Relaxed structures from a DFT study of Zn on Si's site next to interstitial Si in Si (Fd-3m)

They can include metastable forms and reference structures, such as a clean host or a free molecule. Learned potentials proposed many of the starting structures, and made any amorphous part.

A periodic cell (Si216Zn), relaxed in HSE06:
217
Lattice="16.3327 0 0 0 0 16.3327 0 -16.3327 0" pbc="T T T"
Si 0.681 -15.653 0.681
Si 6.13 -15.653 0.685
Si 11.566 -15.652 0.682
Si 3.406 -12.93 0.682
Si 8.842 -12.93 0.685
Si 14.291 -12.929 0.681
Si 0.681 -10.205 0.682
Si 6.125 -10.208 0.68
Si 11.568 -10.207 0.683
Si 3.403 -7.486 0.68
Si 8.847 -7.486 0.68
Si 14.291 -7.481 0.685
Si 0.681 -4.769 0.685
Si 6.125 -4.764 0.68
Si 11.569 -4.764 0.68
Si 3.404 -2.043 0.683
Si 8.847 -2.042 0.68
Si 14.291 -2.045 0.682
Si 4.767 -14.291 2.041
Si 10.205 -14.291 2.041
Si 15.652 -14.291 2.041
Si 2.043 -11.568 2.04
Si 7.486 -11.568 2.041
Si 12.929 -11.568 2.043
Si 4.764 -8.846 2.04
Si 10.208 -8.846 2.043
Si 15.652 -8.844 2.041
Si 2.043 -6.125 2.041
Si 7.486 -6.125 2.041
Si 12.929 -6.125 2.041
Si 4.764 -3.403 2.043
Si 10.208 -3.403 2.04
Si 15.652 -3.406 2.041
Si 2.043 -0.681 2.043
Si 7.486 -0.682 2.041
Si 12.929 -0.682 2.04
Si 3.406 -15.652 3.401
Si 8.842 -15.653 3.397
Si 14.291 -15.653 3.401
Si 0.682 -12.929 3.401
Si 6.13 -12.93 3.397
Si 11.566 -12.93 3.401
Si 3.404 -10.207 3.4
Si 8.847 -10.208 3.402
Si 14.291 -10.205 3.401
Si 0.681 -7.481 3.397
Si 6.125 -7.486 3.402
Si 11.569 -7.486 3.402
Si 3.403 -4.764 3.402
Si 8.847 -4.764 3.402
Si 14.291 -4.769 3.397
Si 0.681 -2.045 3.401
Si 6.125 -2.042 3.402
Si 11.568 -2.043 3.4
Si 2.046 -14.289 4.758
Si 7.486 -14.291 4.761
Si 12.926 -14.293 4.758
Si 4.775 -11.566 4.752
Si 10.208 -11.569 4.763
Si 15.654 -11.565 4.758
Si 2.045 -8.836 4.752
Si 7.487 -8.846 4.763
Si 12.93 -8.847 4.763
Si 4.764 -6.124 4.763
Si 10.208 -6.126 4.763
Si 15.652 -6.125 4.761
Si 2.042 -3.403 4.764
Si 7.485 -3.403 4.763
Si 12.927 -3.414 4.752
Si 4.764 -0.681 4.763
Si 10.197 -0.684 4.752
Si 15.65 -0.685 4.758
Si 0.686 -15.658 6.11
Si 6.126 -15.652 6.121
Si 11.548 -15.651 6.103
Si 3.424 -12.932 6.103
Si 8.846 -12.93 6.121
Si 14.286 -12.925 6.11
Si 0.679 -10.187 6.103
Si 6.128 -10.207 6.123
Si 11.569 -10.208 6.124
Si 3.404 -7.483 6.123
Si 8.847 -7.486 6.124
Si 14.291 -7.484 6.121
Si 0.681 -4.765 6.121
Si 6.125 -4.764 6.124
Si 11.568 -4.766 6.123
Si 14.293 -2.063 6.103
Si 3.403 -2.042 6.124
Si 8.844 -2.043 6.123
Si 2.104 -11.507 7.424
Si 12.868 -0.743 7.424
Si 4.769 -14.289 7.482
Si 10.203 -14.293 7.482
Si 15.652 -14.291 7.452
Si 7.487 -11.568 7.485
Si 12.93 -11.569 7.486
Si 4.775 -8.836 7.482
Si 10.208 -8.847 7.486
Si 15.654 -8.842 7.482
Si 2.043 -6.123 7.485
Si 7.486 -6.125 7.484
Si 12.929 -6.126 7.485
Si 4.764 -3.403 7.486
Si 10.197 -3.414 7.483
Si 15.65 -3.408 7.482
Si 2.042 -0.68 7.486
Si 7.485 -0.682 7.485
Si 3.417 -15.658 8.841
Si 8.846 -15.653 8.846
Si 14.23 -15.713 8.785
Si 0.742 -12.869 8.786
Si 6.126 -12.929 8.846
Si 11.555 -12.925 8.841
Si 3.424 -10.187 8.848
Si 8.846 -10.205 8.847
Si 14.286 -10.193 8.841
Si 0.682 -7.485 8.846
Si 6.13 -7.481 8.846
Si 11.566 -7.485 8.847
Si 3.406 -4.765 8.847
Si 8.842 -4.769 8.846
Si 14.291 -4.765 8.846
Si 0.686 -2.056 8.841
Si 11.548 -2.063 8.848
Si 6.126 -2.045 8.847
Si 2.075 -14.291 10.208
Si 7.486 -14.291 10.208
Si 12.897 -14.291 10.208
Zn 15.652 -14.292 10.207
Si 4.769 -11.565 10.205
Si 10.203 -11.565 10.21
Si 15.652 -11.535 10.208
Si 2.046 -8.842 10.205
Si 7.486 -8.844 10.208
Si 12.926 -8.842 10.21
Si 4.767 -6.125 10.208
Si 10.205 -6.125 10.208
Si 15.652 -6.125 10.208
Si 2.046 -3.408 10.21
Si 7.486 -3.406 10.208
Si 12.926 -3.408 10.205
Si 4.769 -0.685 10.21
Si 10.203 -0.685 10.205
Si 15.652 -0.714 10.208
Si 0.742 -15.713 11.63
Si 6.126 -15.653 11.569
Si 11.554 -15.658 11.574
Si 3.417 -12.924 11.574
Si 8.846 -12.929 11.569
Si 14.231 -12.869 11.629
Si 0.686 -10.193 11.574
Si 6.126 -10.205 11.569
Si 11.548 -10.187 11.567
Si 3.406 -7.484 11.569
Si 8.842 -7.481 11.569
Si 14.291 -7.485 11.569
Si 0.681 -4.765 11.569
Si 6.13 -4.769 11.569
Si 11.566 -4.765 11.569
Si 3.424 -2.063 11.567
Si 14.286 -2.056 11.574
Si 8.846 -2.045 11.569
Si 4.769 -14.293 12.933
Si 10.203 -14.289 12.934
Si 2.042 -11.569 12.929
Si 7.485 -11.568 12.931
Si 4.764 -8.847 12.929
Si 10.197 -8.836 12.933
Si 15.65 -8.842 12.934
Si 2.043 -6.126 12.931
Si 7.486 -6.125 12.931
Si 12.929 -6.123 12.931
Si 4.775 -3.414 12.933
Si 10.208 -3.403 12.929
Si 15.654 -3.408 12.933
Si 7.487 -0.682 12.93
Si 12.93 -0.68 12.93
Si 15.652 -14.291 12.963
Si 12.869 -11.508 12.991
Si 2.104 -0.743 12.992
Si 3.424 -15.651 14.312
Si 8.846 -15.652 14.294
Si 14.286 -15.658 14.305
Si 0.686 -12.925 14.305
Si 6.126 -12.93 14.294
Si 11.548 -12.931 14.312
Si 3.403 -10.208 14.291
Si 8.844 -10.207 14.292
Si 14.293 -10.187 14.312
Si 0.681 -7.484 14.294
Si 6.125 -7.486 14.291
Si 11.568 -7.483 14.292
Si 3.404 -4.766 14.292
Si 8.847 -4.764 14.291
Si 14.291 -4.765 14.294
Si 0.679 -2.063 14.312
Si 6.128 -2.043 14.292
Si 11.569 -2.042 14.291
Si 2.046 -14.293 15.657
Si 7.486 -14.291 15.655
Si 12.926 -14.289 15.657
Si 4.764 -11.569 15.652
Si 10.197 -11.566 15.663
Si 15.65 -11.565 15.657
Si 2.042 -8.847 15.652
Si 7.485 -8.846 15.652
Si 12.927 -8.836 15.663
Si 4.764 -6.126 15.652
Si 10.208 -6.124 15.652
Si 15.652 -6.125 15.655
Si 2.045 -3.414 15.663
Si 7.487 -3.403 15.652
Si 12.93 -3.403 15.652
Si 4.775 -0.684 15.663
Si 10.208 -0.68 15.652
Si 15.654 -0.685 15.657
